Simulation summary

| formula | system | theory | remark | result |
|---|---|---|---|---|
| aminated monoclinic HfO₂(001) with 3.8 × 10¹⁴ cm⁻² bridging NH₂ and 3.8 × 10¹⁴ cm⁻² bridging OH | reaction [C4H9S]* + HfCl4 → Cl* + [C4H9S]HfCl3 at a full inhibitor layer of butanethiol (bound by BuSH + NH2* → C4H9S* + NH3; 3.8 per nm²), 1.06 nm² cell, gas at 10 Pa | transition-state theory on HSE06-D3(BJ)//r2SCAN+rVV10 | not checked against measurements; from a constrained structure, not a true saddle; in the adsorbed product the ligand only bridges to the surface; the constraint may raise the top; the slab has a lower form; with estimated vibrations | log₁₀ of the net reaction rate per surface site (s⁻¹) at 150 °C, side reactions ignored -8.1; log₁₀ of the net reaction rate per surface site (s⁻¹) at 250 °C, side reactions ignored -6.7; log₁₀ of the net reaction rate per surface site (s⁻¹) at 350 °C, side reactions ignored -5.8 |
| bare (110) face of tungsten | reaction C2H5S* → C2H4 + SH* at a full inhibitor layer of diethyl disulfide (bound by Et2S2 → 2 C2H5S*; 2.7 per nm²), 1.48 nm² cell | transition-state theory on rev-vdW-DF2//r2SCAN+rVV10 | r2SCAN+rVV10 missed its lab check on layers' densities and losses; the loss may only thin the layer; the product isn't quite the equation's; with estimated vibrations | log₁₀ of the net reaction rate per surface site (s⁻¹) at 150 °C, side reactions ignored -10.8; log₁₀ of the net reaction rate per surface site (s⁻¹) at 250 °C, side reactions ignored -6.3; log₁₀ of the net reaction rate per surface site (s⁻¹) at 350 °C, side reactions ignored -3.2; log₁₀ of the net reaction rate per surface site (s⁻¹) at 450 °C, side reactions ignored -1.0 |
| bare Ru(0001) | reaction Si(OH)(OtBu)3 → Si(OH)(OtBu)2* + OtBu* (Si(OH)(OtBu)3 = tris(tert-butoxy)(hydroxy)silane) at a full inhibitor layer of aniline (bound by aniline → C6H6N* + ½ H2; 1.9 per nm²), 1.57 nm² cell, gas at 10 Pa | transition-state theory on rev-vdW-DF2//r2SCAN+rVV10 | not checked against measurements; from a constrained structure, not a true saddle; the final products' energy is unknown; the inhibitors move aside, over an unknown barrier; with estimated vibrations | log₁₀ of the net reaction rate per surface site (s⁻¹) at 150 °C, side reactions ignored -33.4; log₁₀ of the net reaction rate per surface site (s⁻¹) at 250 °C, side reactions ignored -27.7; log₁₀ of the net reaction rate per surface site (s⁻¹) at 350 °C, side reactions ignored -23.9 |
| a-SiO₂ surface covered with fluorine at 4.1 atoms/nm² | reaction F* + Hf(MeCp)2Me(OMe) → OMe* + Hf(MeCp)2MeF (Hf(MeCp)2Me(OMe) = methoxo(methyl)bis(methylcyclopentadienyl)hafnium), 1.45 nm² cell, gas at 10 Pa | transition-state theory on r2SCAN+rVV10 | this method missed its lab check on sticking probabilities; a higher saddle may lie on the way; an unconfirmed saddle; from a constrained structure, not a true saddle; one patch of a glass that a learned potential made; the adsorbed molecule has a nearly broken bond; the slab has a lower form | log₁₀ of the net reaction rate per surface site (s⁻¹) at 150 °C, side reactions ignored -3.1; log₁₀ of the net reaction rate per surface site (s⁻¹) at 250 °C, side reactions ignored -3.4; log₁₀ of the net reaction rate per surface site (s⁻¹) at 350 °C, side reactions ignored -3.6; log₁₀ of the net reaction rate per surface site (s⁻¹) at 450 °C, side reactions ignored -3.7 |
| H/O/TiN(111) with a full O layer on the next-layer N sites and an H:O ratio of 1:3, H sitting on O | reaction Mo(PhEt)2 → Mo(PhEt)* + PhEt (Mo(PhEt)2 = bis(ethylbenzene)molybdenum), 1.62 nm² cell, gas at 10 Pa | transition-state theory on rev-vdW-DF2//r2SCAN+rVV10 | this method missed its lab check on sticking probabilities; from a constrained structure, not a true saddle; its electronic state is in doubt; with estimated vibrations | log₁₀ of the net reaction rate per surface site (s⁻¹) at 150 °C, side reactions ignored -23.0; log₁₀ of the net reaction rate per surface site (s⁻¹) at 250 °C, side reactions ignored -18.9; log₁₀ of the net reaction rate per surface site (s⁻¹) at 350 °C, side reactions ignored -16.0; log₁₀ of the net reaction rate per surface site (s⁻¹) at 450 °C, side reactions ignored -13.9 |
| bare Cu(111) | reaction Ru(EtCp)(dmpd) → C14H19Ru* + H* (by C-H scission; Ru(EtCp)(dmpd) = (2,4-dimethylpentadienyl)(ethylcyclopentadienyl)ruthenium) at a full inhibitor layer of butanethiol (bound by BuSH → C4H9S* + ½ H2; 6.1 per nm²), 1.48 nm² cell, gas at 10 Pa | transition-state theory on rev-vdW-DF2//r2SCAN+rVV10 | not checked against measurements; a surface atom is drawn up, over an unknown barrier; from a constrained structure, not a true saddle; includes a rearrangement of the surface; the final products' energy is unknown; the inhibitors move aside, over an unknown barrier; with estimated vibrations | log₁₀ of the net reaction rate per surface site (s⁻¹) at 150 °C, side reactions ignored -43.9; log₁₀ of the net reaction rate per surface site (s⁻¹) at 250 °C, side reactions ignored -35.7; log₁₀ of the net reaction rate per surface site (s⁻¹) at 350 °C, side reactions ignored -30.1 |